Calculated properties

Task: estimate the rev-vdW-DF2 result for H₂* → 2 H* on acac-precovered Rh(111) (1.3 acac/nm²) (1.57 nm² cell, acac: acetylacetonate) (remark: not checked against measurements; it may split as it lands).
Answer: reaction energy for separately adsorbed reactants and products -0.57 eV

Q: What does RPBE//rev-vdW-DF2 give for the reaction cyclo[CCCH2CHCHCHCHCH]* → CH2CHCHCHCHCHCC* on Cu(111) (remark: not checked against measurements)?
A: The reaction energy for separately adsorbed reactants and products is -0.07 eV.

Q: What does HSE06-D3(BJ)//r2SCAN+rVV10 give for the reaction N-H* + HfCp(NMe2)3 → N-Hf(C5H5)(NMe2)2* + HNMe2 (HfCp(NMe2)3 = (cyclopentadienyl)tris(dimethylamido)hafnium) on amorphous Si₂N₂O (1.7 NH₂/nm², 3.4 OH/nm², 3.4 NH/nm²) (1.18 nm² surface unit cell) (remark: not checked against measurements; its edge-sharing tetrahedra may be unusually reactive; one patch of a glass that a learned potential made; the slab has a lower form)?
A: The final-state energy with products adsorbed, relative to reactants at infinite separation is -1.13 eV, the reaction energy from the separated reactants to the separated products is -1.02 eV and the byproduct desorption energy, E_des is 0.11 eV.

Q: What does optB88-vdW//rev-vdW-DF2 give for CHC(CF₃)O(ads) → CF₃CO(ads) + CH(ads) on Ir(211) (remark: not checked against measurements)?
A: The reaction energy for separately adsorbed reactants and products is -0.47 eV.

Q: What does ωB97M-V//r2SCAN+rVV10 give for the reaction Mo(C6H6)(C6H6·H)* + H2 → MoH(C6H6)(C6H6·H)* + H* (with that H on an atom that held the fragment, and then MoC12H14 leaves to the gas) on amorphous SiO2 with 4.1 OH per nm², carrying the product of O-H* + Mo(C6H6)2 → O-Mo(C6H6)(C6H6·H)* (1.45 nm² surface unit cell) (remark: not checked against measurements; one patch of a glass that a learned potential made; the precursor's own reaction is doubtful; the slab has a lower form)?
A: The final-state energy with products adsorbed, relative to reactants at infinite separation is -0.12 eV, the reaction energy from the separated reactants to the separated products is 1.25 eV and the byproduct desorption energy, E_des is 1.37 eV.

Task: estimate the r2SCAN+rVV10 result for the reaction [C4H9O3P]H* + Hf(NMe2)4 → [C4H9O3P]Hf(NMe2)3* + HNMe2 (Hf(NMe2)4 = tetrakis(dimethylamido)hafnium) at a full inhibitor layer of butylphosphonic acid (bound by BuPO3H2 + OH* → PC4H10O3* + H2O; 5.6 per nm²), less one molecule per cell, on Cu₂O(100) slab with 5.6 bridge-bonded OH per nm² (native Cu oxide model) (1.43 nm² surface unit cell) (remark: not checked against measurements; a surface atom is drawn up, over an unknown barrier; its electronic state is in doubt; other bonds change too; the reference layer relaxed to a lower form).
Answer: final-state energy with products adsorbed, relative to reactants at infinite separation -0.41 eV and reaction energy from the separated reactants to the separated products 0.11 eV

Q: What does RPBE//rev-vdW-DF2 give for the dissociation of adsorbed CH₃C(CH₂)CH₂ into adsorbed CH₃C(CH)CH₂ and H on Mo(110) (remark: not checked against measurements)?
A: The reaction energy for separately adsorbed reactants and products is -0.36 eV.

Task: estimate the RPBE//rev-vdW-DF2 result for loss of one H from AlH₃(N(CH₃)₃)* to form AlH₂(N(CH₃)₃)* and H* on cobalt (0001) (remark: this method puts whole depositions too far uphill).
Answer: reaction energy for separately adsorbed reactants and products -0.14 eV

Q: What does optB88-vdW//rev-vdW-DF2 give for the reaction Si3H8* → SiH3SiH2SiH2* + H* on Sc/Si-terminated ScSi(010) (axes c < a < b) (remark: not checked against measurements; the program warned about an electronic state)?
A: The reaction energy for separately adsorbed reactants and products is -0.37 eV.

Task: estimate the rev-vdW-DF2 result for the reaction cyclo[CCCH2CH2CH(O)CH]* → CCH2CH2CH(O)CHC* on Ru(0001) (remark: not checked against measurements).
Answer: reaction energy for separately adsorbed reactants and products -0.93 eV

Task: estimate the PBE0-D3(BJ) on r2SCAN+rVV10 geometries result for the reaction P=O + HF → P(F)-OH of one molecule with one P=O bond in phosphosilicate glass (PSG) with P:Si = 1:8 (Si₃₂P₄O₇₄ model) (lowest value found among bonds of this type) (remark: the same calculation in r2SCAN+rVV10 missed its lab check on reaction energies; the glass is a bond-switching model).
Answer: product-state energy with the free molecule plus empty glass as the zero of energy (negative = more stable) -0.34 eV

Task: estimate the optB88-vdW//r2SCAN+rVV10 result for the reaction Hf(NO3)4 → Hf(NO3)3* + NO3* on a-HfO₂ slab with 6.7 surface OH per nm² (1.19 nm² surface unit cell) (remark: not checked against measurements; one patch of a glass that a learned potential made).
Answer: final-state energy with products adsorbed, relative to reactants at infinite separation -2.62 eV